DFT (PBEsol) predicts that AlZn (P-6m2) has a V/N of 15 Å3/atom.